DFT results

AgPtTe4 (C2/m, #12) was studied in r2SCAN+rVV10, where its imaginary part of the interband dielectric function at 0.5 eV equals 81, its imaginary part of the interband dielectric function at 0.75 eV equals 60, its imaginary part of the interband dielectric function at 1 eV equals 52, its imaginary part of the interband dielectric function at 1.25 eV equals 51, its imaginary part of the interband dielectric function at 1.5 eV equals 41 and its imaginary part of the interband dielectric function at 2 eV equals 21.
Within r²SCAN, FeCoPt (P63/mmc) is found to have an imaginary part of the interband dielectric function at 3 eV of 17 and an imaginary part of the interband dielectric function at 5 eV of 6.6.
Within r²SCAN, Li3WRh4 (I4/mmm, #139) is found to have an imaginary part of the interband dielectric function at 3 eV of 19 and an imaginary part of the interband dielectric function at 5 eV of 7.8.
Within r²SCAN, Ti3Ni2Ru (P4/mmm, #123) is found to have an imaginary part of the interband dielectric function at 0.5 eV of 83, an imaginary part of the interband dielectric function at 0.75 eV of 54, an imaginary part of the interband dielectric function at 1 eV of 27, an imaginary part of the interband dielectric function at 1.25 eV of 20, an imaginary part of the interband dielectric function at 1.5 eV of 21 and an imaginary part of the interband dielectric function at 2 eV of 14.
Within r²SCAN, YMg14Si (Amm2) is found to have an imaginary part of the interband dielectric function at 3 eV of 5.7 and an imaginary part of the interband dielectric function at 5 eV of 1.5.
Within r2SCAN+rVV10, InHf4S8 (R-3m, #166) is found to have an imaginary part of the interband dielectric function at 0.5 eV of 2.8, an imaginary part of the interband dielectric function at 0.75 eV of 0.48, an imaginary part of the interband dielectric function at 1 eV of 0.50, an imaginary part of the interband dielectric function at 1.25 eV of 0.77, an imaginary part of the interband dielectric function at 1.5 eV of 1.1 and an imaginary part of the interband dielectric function at 2 eV of 2.0.
PtSnTe4 (P2/m, #10) was studied in r2SCAN+rVV10, where its imaginary part of the interband dielectric function at 3 eV equals 11 and its imaginary part of the interband dielectric function at 5 eV equals 7.4.
Within r²SCAN, Rh5Zn4In (P4/mmm, #123) is found to have an imaginary part of the interband dielectric function at 0.5 eV of 38, an imaginary part of the interband dielectric function at 0.75 eV of 18, an imaginary part of the interband dielectric function at 1 eV of 13, an imaginary part of the interband dielectric function at 1.25 eV of 11, an imaginary part of the interband dielectric function at 1.5 eV of 12 and an imaginary part of the interband dielectric function at 2 eV of 16.
Within r²SCAN, ZnGa5 (P4/mmm) is found to have an imaginary part of the interband dielectric function at 0.5 eV of 160, an imaginary part of the interband dielectric function at 0.75 eV of 98, an imaginary part of the interband dielectric function at 1 eV of 86, an imaginary part of the interband dielectric function at 1.25 eV of 72, an imaginary part of the interband dielectric function at 1.5 eV of 46 and an imaginary part of the interband dielectric function at 2 eV of 15.
Sc3Pd2Al3 (P-62m, #189) was studied in r²SCAN, where its imaginary part of the interband dielectric function at 0.5 eV equals 60, its imaginary part of the interband dielectric function at 0.75 eV equals 49, its imaginary part of the interband dielectric function at 1 eV equals 51, its imaginary part of the interband dielectric function at 1.25 eV equals 36, its imaginary part of the interband dielectric function at 1.5 eV equals 29 and its imaginary part of the interband dielectric function at 2 eV equals 19.
Within r²SCAN, BaNi2Si2 (Cmcm, #63) is found to have an imaginary part of the interband dielectric function at 0.5 eV of 21, an imaginary part of the interband dielectric function at 0.75 eV of 16, an imaginary part of the interband dielectric function at 1 eV of 14, an imaginary part of the interband dielectric function at 1.25 eV of 24, an imaginary part of the interband dielectric function at 1.5 eV of 22 and an imaginary part of the interband dielectric function at 2 eV of 14.
Within r²SCAN, LaNiAg2 (Cmcm, #63) is found to have an imaginary part of the interband dielectric function at 3 eV of 11 and an imaginary part of the interband dielectric function at 5 eV of 5.9.
Within r2SCAN+rVV10, CaAu2Bi2 (P2_1/m, #11) is found to have an imaginary part of the interband dielectric function at 3 eV of 15 and an imaginary part of the interband dielectric function at 5 eV of 5.6.
Ca3Pd2Au (P4/mmm) was studied in r²SCAN, where its imaginary part of the interband dielectric function at 3 eV equals 4.5 and its imaginary part of the interband dielectric function at 5 eV equals 4.0.
Within r²SCAN, Sr2CuAu2 (C2/m) is found to have an imaginary part of the interband dielectric function at 3 eV of 6.5 and an imaginary part of the interband dielectric function at 5 eV of 3.5.
MgNi2Cu (I4/mmm, #139) was studied in r²SCAN, where its imaginary part of the interband dielectric function at 3 eV equals 10 and its imaginary part of the interband dielectric function at 5 eV equals 7.1.
Within r²SCAN, Y2MgCu2 (Cmmm) is found to have an imaginary part of the interband dielectric function at 3 eV of 7.9 and an imaginary part of the interband dielectric function at 5 eV of 6.4.
Within r²SCAN, SrAu3Ga4 (P4/mmm, #123) is found to have an imaginary part of the interband dielectric function at 0.5 eV of 49, an imaginary part of the interband dielectric function at 0.75 eV of 37, an imaginary part of the interband dielectric function at 1 eV of 42, an imaginary part of the interband dielectric function at 1.25 eV of 36, an imaginary part of the interband dielectric function at 1.5 eV of 25 and an imaginary part of the interband dielectric function at 2 eV of 21.
Ti3NbGa2N2 (P3m1) was studied in r²SCAN, where its imaginary part of the interband dielectric function at 3 eV equals 13 and its imaginary part of the interband dielectric function at 5 eV equals 12.
Y3Au7Sn3 (P6_3/m, #176) was studied in r²SCAN, where its imaginary part of the interband dielectric function at 3 eV equals 15 and its imaginary part of the interband dielectric function at 5 eV equals 6.4.
Ca2RuZn3 (R-3m, #166) was studied in r²SCAN, where its imaginary part of the interband dielectric function at 0.5 eV equals 45, its imaginary part of the interband dielectric function at 0.75 eV equals 34, its imaginary part of the interband dielectric function at 1 eV equals 37, its imaginary part of the interband dielectric function at 1.25 eV equals 29, its imaginary part of the interband dielectric function at 1.5 eV equals 27 and its imaginary part of the interband dielectric function at 2 eV equals 20.
Within r²SCAN, CaMgAgGa (F-43m, #216) is found to have an imaginary part of the interband dielectric function at 3 eV of 6.0 and an imaginary part of the interband dielectric function at 5 eV of 5.0.
Within r²SCAN, NbIrZn (P-62m, #189) is found to have an imaginary part of the interband dielectric function at 3 eV of 19 and an imaginary part of the interband dielectric function at 5 eV of 12.
VGa12Al6 (R-3, #148) was studied in r²SCAN, where its imaginary part of the interband dielectric function at 0.5 eV equals 149, its imaginary part of the interband dielectric function at 0.75 eV equals 90, its imaginary part of the interband dielectric function at 1 eV equals 70, its imaginary part of the interband dielectric function at 1.25 eV equals 66, its imaginary part of the interband dielectric function at 1.5 eV equals 58 and its imaginary part of the interband dielectric function at 2 eV equals 38.
Within r²SCAN, Hf3IrC (Cmcm, #63) is found to have an imaginary part of the interband dielectric function at 3 eV of 12 and an imaginary part of the interband dielectric function at 5 eV of 10.
Within r²SCAN, CrRh2Ir5 (I4/mmm, #139) is found to have an imaginary part of the interband dielectric function at 0.5 eV of 129, an imaginary part of the interband dielectric function at 0.75 eV of 93, an imaginary part of the interband dielectric function at 1 eV of 66, an imaginary part of the interband dielectric function at 1.25 eV of 53, an imaginary part of the interband dielectric function at 1.5 eV of 48 and an imaginary part of the interband dielectric function at 2 eV of 40.
Within r²SCAN, Mn2NiAuN (P4/mmm) is found to have an imaginary part of the interband dielectric function at 3 eV of 12 and an imaginary part of the interband dielectric function at 5 eV of 7.5.
Within r²SCAN, Cu5Al (C2/m, #12) is found to have an imaginary part of the interband dielectric function at 3 eV of 9.6 and an imaginary part of the interband dielectric function at 5 eV of 6.0.
Within r²SCAN, TaNb5Sn2 (P-4m2, #115) is found to have an imaginary part of the interband dielectric function at 0.5 eV of 84, an imaginary part of the interband dielectric function at 0.75 eV of 50, an imaginary part of the interband dielectric function at 1 eV of 36, an imaginary part of the interband dielectric function at 1.25 eV of 34, an imaginary part of the interband dielectric function at 1.5 eV of 29 and an imaginary part of the interband dielectric function at 2 eV of 25.
YMg3Pt2 (C2/m) was studied in r²SCAN, where its imaginary part of the interband dielectric function at 0.5 eV equals 77, its imaginary part of the interband dielectric function at 0.75 eV equals 62, its imaginary part of the interband dielectric function at 1 eV equals 47, its imaginary part of the interband dielectric function at 1.25 eV equals 29, its imaginary part of the interband dielectric function at 1.5 eV equals 21 and its imaginary part of the interband dielectric function at 2 eV equals 14.
Within r²SCAN, Ni2ZnP (Pnma, #62) is found to have an imaginary part of the interband dielectric function at 3 eV of 13 and an imaginary part of the interband dielectric function at 5 eV of 8.9.
Within r²SCAN, MgPd7Si2 (I4/mmm, #139) is found to have an imaginary part of the interband dielectric function at 0.5 eV of 109, an imaginary part of the interband dielectric function at 0.75 eV of 53, an imaginary part of the interband dielectric function at 1 eV of 37, an imaginary part of the interband dielectric function at 1.25 eV of 27, an imaginary part of the interband dielectric function at 1.5 eV of 28 and an imaginary part of the interband dielectric function at 2 eV of 21.